Calculated properties

## bare TiN(100) surface, reaction acetone → C3H6O* (in which its C bonds to the surface's N), 1.16 nm² surface unit cell
RPBE//r2SCAN+rVV10 results
remark: not checked against measurements
ΔEr for forming the adsorbed products from the non-interacting reactants: 0.54 eV

## the reaction Mo(N(CH3)2)4* + H* → Mo(N(CH3)2)3* + HN(CH3)2* on Mo(111)
r2SCAN+rVV10//rev-vdW-DF2 results
remark: this method puts whole depositions too far uphill
ΔE of reaction with adsorbates at infinite separation: -2.51 eV